Simulation summary

Task: estimate the MACE-MPA-0 (machine-learned potential) result for ordered InGa0.5Al0.5Se3 in #187.
Answer: wavenumber of the lowest-lying optical phonon at the Brillouin zone centre (negative if imaginary) -82.00 cm⁻¹

Q: What does PBEsol give for ReRu in #156 (ε_biax = +3% in the (0001) plane)?
A: The V/N is 14.5 A^3/atom.